Computed values

| Formula | Case | Functional | Remark | Result |
|---|---|---|---|---|
| amorphous In-Ga mixed oxide with a molar In-to-Ga ratio of 1:2 | O atom (bonded to 1 In and 2 Ga; 2.72 Å from the defect) at an O vacancy (charge +2; the missing O was bonded to 3 In and 1 Ga; nearest metals Ga at 2.3 Å, In at 2.3 Å, In at 2.4 Å, In at 2.7 Å and Ga at 2.9 Å) | LAK on r2SCAN geometries | such values missed their lab check; a learned potential made the glass | C_Q(¹⁷O) 4.60 MHz |
| amorphous mixed oxide of indium, gallium and zinc in the atomic proportions 1:4:1 | Ga atom (bonded to 5 O at 1.88 to 2.15 Å), defect-free, quenched sample 7 | r2SCAN with semicore states | such values missed their lab check; a learned potential made the glass; the sign means little, as η is near 1 | gallium-71 quadrupolar coupling C_Q 20.3 MHz |